Calculated properties

C4H4O4N2 in P21/c was studied in r²SCAN+rVV10, where its rms displacement at 298 K (O, a) equals 0.246 Å, its rms displacement at 298 K (O, b) equals 0.200 Å, its rms displacement at 298 K (O, c) equals 0.204 Å, its rms displacement at 298 K (N, a) equals 0.189 Å, its rms displacement at 298 K (N, b) equals 0.173 Å and its rms displacement at 298 K (N, c) equals 0.151 Å. AgGaGeS4 in I-4 was studied in r²SCAN, where its rms displacement along one axis at 0 K (Ag) equals 0.052 Å, its rms displacement along one axis at 0 K (Ga) equals 0.044 Å, its rms displacement along one axis at 0 K (Ge) equals 0.042 Å and its rms displacement along one axis at 0 K (S) equals 0.054 Å. Pb3Zn3(TeO6)(PO4)2 in P321 was studied in r²SCAN, where its rms displacement at 298 K (Te, c) equals 0.068 Å, its rms displacement at 298 K (Te, perpendicular to c) equals 0.077 Å, its rms displacement at 298 K (O, c) equals 0.104 Å and its rms displacement at 298 K (O, perpendicular to c) equals 0.123 Å. BiAsTe3 in P21/m was studied in r²SCAN + SOC (remark: The undoped crystal's own electrons and holes change the coefficient by 10 μV/K or more up to 10¹⁸ per cm³ at 300 K, up to 10²⁰ at 600 K and up to 10²⁰ at 900 K, and the second set's often at heavier doping and lower temperature too. Those values, of which some even have their sign reversed, hang on the gap, and on giving electrons and holes the same relaxation time. r2SCAN usually makes a gap too narrow. HSE06 gives these bands a gap of 0.40 eV), where its undoped Seebeck coefficient (second, 300 K) equals 27 μV/K and its undoped Seebeck coefficient (second, 900 K) equals -45 μV/K. Within r²SCAN, SrPtCu in Imma is found to have a field gradient Vzz (Pt) of -31.4 ×10²¹ V/m² and a field gradient's asymmetry (Pt) of 0.35. Within r²SCAN, Na3NpF8 in I4/mmm is found to have a site moments (Np) of 1.79 μB. Within r²SCAN + SOC, ZnInGaO4 in R3m is found to have a undoped Seebeck coefficient (a, 900 K) of -752 μV/K and a undoped Seebeck coefficient (c, 900 K) of -974 μV/K. Within HSE06 + SOC, Sn4TeS3 in Pm is found to have a undoped Seebeck coefficient (best conducting, 300 K) of 903 μV/K and a undoped Seebeck coefficient (second, 300 K) of -415 μV/K. Within r²SCAN, TlNiO3 in Pnma is found to have a spin wave stiffness of 541 meV Å² and an exchange stiffness of 4.0 pJ/m. Within r²SCAN, La3Rh2Pt2Ge4 in Immm is found to have a field gradient Vzz (Rh) of 0.38 ×10²¹ V/m², a field gradient's asymmetry (Rh) of 0.44, a field gradient Vzz (Pt) of 42.6 ×10²¹ V/m² and a field gradient's asymmetry (Pt) of 0.34. The H interstitial in Ti3O3N2 in Cm (in the growth that favours it most) was studied in r²SCAN with HSE06 band edges, where its formation energy with Fermi level in mid gap equals 0.09 eV. Y2P4O13 in C2221 (at 300 K) was studied in r²SCAN, where its heat capacity weighted anharmonic linewidth percent of frequency equals 3.1. Within HSE06, Nd on Cu's site in Cu2MgGeTe4 in I-42m (remark: further charges may be stable; 4f levels left out) is found to have a transition level above valence band (+2/0) of 0.41 eV and a transition level below conduction band (+2/0) of 0.47 eV. Within r²SCAN+rVV10, Na2PaGeSe4 in P2/m is found to have a calculated band gap of 0.69 eV. Within r²SCAN, ZrFe4Al in F-43m is found to have a colour CIELAB (b*) of 5 and a colour CIELAB (C*) of 5. Hole carriers in TiMo2Se4S2 in P3m1 was studied in HSE06 + SOC, where its highest power factor over relaxation time (with a coefficient of at least 100 microvolt per K, 600 K) equals 10 ×10¹⁰ W/(m K² s). Within r²SCAN, CaAc2IrO6 in P21/c is found to have a field gradient Vzz (Ir) of -31.6 ×10²¹ V/m², a field gradient's asymmetry (Ir) of 0.73, a quadrupole coupling size (Ir) of 623 MHz and a highest NQR line (Ir) of 338 MHz. Within r²SCAN with HSE06 band edges, Nb on Mo's site in Mg2Mo3O8 in P63mc (in the growth that favours it most) is found to have a formation energy with Fermi level at valence band top (charge +1) of -0.05 eV, a formation energy with Fermi level at valence band top (charge 0) of 1.05 eV and a formation energy with Fermi level at valence band top (charge -1) of 2.92 eV. Within r²SCAN, La2Cu3AuGa4 in P-4m2 is found to have a quadrupole coupling size (Au) of 74.0 MHz and a highest NQR line (Au) of 37.0 MHz. BaAu6Zn12 in R-3m was studied in r²SCAN, where its field gradient Vzz (Au) equals -8.27 ×10²¹ V/m² and its field gradient's asymmetry (Au) equals 0.82. Rh2(SeO3)3 in P63/m was studied in r²SCAN, where its electron polaron mass equals 5.3 m_e. HgVO3 in P-1 was studied in r²SCAN + SOC, where its undoped Seebeck coefficient with scattering by density of states (900 K) equals 802 μV/K. Within r²SCAN, Fe3AuO in Cmcm is found to have a field gradient Vzz (Au) of -5.08 ×10²¹ V/m², a field gradient's asymmetry (Au) of 0.38, a quadrupole coupling size (Au) of 67.2 MHz and a highest NQR line (Au) of 34.4 MHz. Within G0W0@HSE06, BiVO2(SeO3)2 in P21/c (on the r2SCAN structure) is found to have a calculated band gap of 4.16 eV.